Compound & Symmetry & Theory & Result \\
\hline
KTlCO$_{3}$ & C2/c & r²SCAN shifted to the HSE06 gap & zero-frequency electronic refractive index 1.81; optical dielectric constant 3.28; 589 nm refractive index 1.85; double refraction at long wavelengths 0.166; optical birefringence at 589 nm 0.180; V$_{d}$ 29 \\
GdCoSi & P4/nmm & DFT (r2SCAN) & magnetization M 0.00 μB/atom \\
C6H9Cl3O3 & P21 & r²SCAN+rVV10 & b-axis electron effective mass 2.6 m0; electron effective mass along a 9.0 m0 \\
orthorhombic CoF2O3W & Cmcm & r²SCAN+U shifted to the HSE06 gap & refractive index n$_{a}$ at 589 nm 1.99; b-axis refractive index at 589 nm 1.97; real part of the refractive index for E ∥ c at 589 nm 2.05 \\
NaLi$_{6}$TaO$_{6}$ & R$\bar{3}$m & r²SCAN + SOC & r2SCAN+SOC band gap 4.57 eV \\
Zr$_{4}$AgZn & P4/mmm & DFT (r2SCAN) & R at λ = 450 nm 60 %; R at λ = 550 nm 55 %; R at λ = 633 nm 57 %; R at λ = 650 nm 58 % \\
Pr$_{4}$C$_{2}$Cl$_{5}$ & Immm & DFT (r2SCAN) & hyperbolic bandwidth 0.86 eV; average interband contribution to Im(ε) in the 800–2500 nm range 1.6 \\
Cr(SO$_{4}$)$_{2}$Cl & C2/m & r²SCAN+U+rVV10 & E$_{f}$ -1.31 eV per atom \\
PuTi$_{2}$O$_{6}$ & C2/m & r²SCAN+U & mean atoms-in-molecules (AIM) basin volume for Pu 15.8 Å^3; mean atoms-in-molecules (AIM) basin volume for Ti 6.9 Å^3; mean atoms-in-molecules (AIM) basin volume for O 13.7 Å^3 \\
hexagonal LaBr$_{3}$ & - & r²SCAN+rVV10 & density of states effective mass for electrons 23 m0; N$_{C}$ (300 K) 2.8e+21 per cm³; energy separation between the two lowest conduction bands 0.00 eV; hole effective mass 2.1 m0; DOS effective mass m*$_{DOS}$ (holes) 4.6 m0; effective density of states in the valence band at 300 K 2.4e+20 per cm³ \\
Ba$_{3}$In$_{2}$GeSi & Imm2 & DFT (r2SCAN) & volume per atom 34.4 Å³ per atom \\
RbAcTa$_{2}$O$_{7}$ & P4/mmm & DFT (r2SCAN) & elastic shear modulus 30.2 GPa; Young's modulus 81.4 GPa; lateral contraction ratio ν 0.35; theoretical density 7.58 g/cm³; bulk modulus 82.0 GPa; universal anisotropy 16 \\
RbCdRhF$_{6}$ & Imma & DFT (r2SCAN) & EFG V$_{zz}$ (Rh) 7.05 ×10²¹ V/m²; rhodium electric field gradient (EFG) asymmetry parameter 0.07 \\
Sc$_{5}$Pt$_{3}$ & P4/ncc & DFT (r2SCAN) & total spin magnetic moment with spin-orbit coupling 0.00 μB per formula unit \\
Sr5Ca7 & Pmm2 & DFT (r2SCAN) & calculated E$_{g}$ 0.00 eV \\
Y2MgCoC & P4/mmm & DFT (r2SCAN) & unscreened Drude ħω_p 2.67 eV; smallest eigenvalue of the unscreened plasma frequency tensor 2.53 eV; position of the lowest plasmon resonance 13.91 eV; plasmonic figure of merit −ε′/ε″ at 633 nm 0.12; solar absorptance of an opaque sample 48 %; fraction of daylight transmitted by a 10-nm-thick film 30 % \\
La3AlVSe7 & P63 & r²SCAN+rVV10 & EFG V$_{zz}$ (La) -9.29 ×10²¹ V/m²; lanthanum electric field gradient (EFG) asymmetry parameter 0.65; magnitude of e²qQ/h at the La site 46.3 MHz; max. NQR freq. (La) 9.47 MHz; EFG V$_{zz}$ (Al) 0.058 ×10²¹ V/m²; aluminum electric field gradient (EFG) asymmetry parameter 0.00 \\
Na2AuBi & Cmcm & DFT (r2SCAN) & r2SCAN E$_{g}$ w/o SOC 0.51 eV \\
SrAg$_{9}$Sn$_{2}$ & R$\bar{3}$m & DFT (r2SCAN) & perceptual lightness L* 89; a* (CIELAB colour) -2; b* coordinate in CIELAB colour space 12; colour coordinate C* (CIELAB) 12 \\
UAm$_{6}$O$_{12}$ & R$\bar{3}$ & DFT (r2SCAN) & volume per atom 15.1 Å³ per atom \\
Cd$_{2}$GeAs$_{4}$ & Pnma & DFT (r2SCAN) & density of states effective mass for electrons 0.25 m0; N$_{C}$ (300 K) 3.2e+18 per cm³; energy separation between the two lowest conduction bands 0.19 eV; hole effective mass 0.50 m0; DOS effective mass m*$_{DOS}$ (holes) 0.62 m0; effective density of states in the valence band at 300 K 1.2e+19 per cm³ \\
La$_{2}$Au$_{3}$InAl$_{4}$ & P$\bar{4}$m2 & DFT (r2SCAN) & unscreened Drude ħω_p 4.61 eV; smallest eigenvalue of the unscreened plasma frequency tensor 3.15 eV; position of the lowest plasmon resonance 12.76 eV; solar absorptance of an opaque sample 43 %; fraction of daylight transmitted by a 10-nm-thick film 25 %; hyperbolic bandwidth 0.00 eV \\
ZrTi$_{2}$Ni$_{3}$PdAs$_{4}$ & Pm & DFT (r2SCAN) & Zr 4d contribution to N(E$_{F}$) in states per eV per Zr atom 0.24; Ti 3d contribution to N(E$_{F}$) in states per eV per Ti atom 0.45; Ni 3d contribution to N(E$_{F}$) in states per eV per Ni atom 0.19; Pd 4d contribution to N(E$_{F}$) in states per eV per Pd atom 0.077; As 4s contribution to N(E$_{F}$) in states per eV per As atom 0.005; As 4p contribution to N(E$_{F}$) in states per eV per As atom 0.072 \\
Y4NiS3 & P2/c & DFT (r2SCAN) & E$_{f}$ -1.79 eV per atom \\
Pd$_{8}$GaBi$_{2}$ & C2/m & DFT (r2SCAN) & magnitude of e²qQ/h at the Bi site 140 MHz; max. NQR freq. (Bi) 23.0 MHz \\
Ca$_{2}$CuIrN$_{2}$ & Pmmm & DFT (r2SCAN) & interband ε$_{2}$ at 0.5 eV 11; interband ε$_{2}$ at 0.75 eV 9.4; interband ε$_{2}$ at 1 eV 11; interband ε$_{2}$ at 1.25 eV 9.1; interband ε$_{2}$ at 1.5 eV 6.1; interband ε$_{2}$ at 2 eV 3.8 \\
Y$_{2}$Pt & C2/m & DFT (r2SCAN) & Fermi-level density of states 0.66 per eV per atom \\
Na4FeSbO6 & C2 & r²SCAN+U & density of states effective mass for electrons 4.6 m0; N$_{C}$ (300 K) 2.5e+20 per cm³; spacing of the two lowest conduction bands in the spin channel of the CBM 0.12 eV; hole effective mass 14 m0; DOS effective mass m*$_{DOS}$ (holes) 13 m0; effective density of states in the valence band at 300 K 1.2e+21 per cm³ \\
KTlBeBr4 & P21/m & r²SCAN shifted to the HSE06 gap + SOC & n (λ = 589 nm, E nearly ⊥ bc) 1.93; b-axis refractive index at 589 nm 1.96; RI at 589 nm (5° from the c axis) 1.97 \\
RbAs2S4 & P-1 & r²SCAN+rVV10 & ratio of bulk modulus to shear modulus 1.36; speed of sound (longitudinal) 3.15 km/s; shear sound velocity 1.92 km/s; Debye velocity 2.12 km/s; characteristic Debye temperature Θ 216 K; theoretical minimum κ$_{L}$ 0.46 W/mK \\
GaSbS & Cmc2$_{1}$ & r²SCAN+rVV10 & Fermi-level density of states 0.14 per eV per atom \\
Tl$_{3}$YSc$_{2}$Se$_{6}$ & C2/m & hybrid DFT (HSE06) & calculated smallest valence-to-conduction band separation at the same k-point 1.83 eV; calculated band gap in the presence of spin-orbit coupling 1.13 eV; calculated min. direct gap (incl. SOC) 1.58 eV \\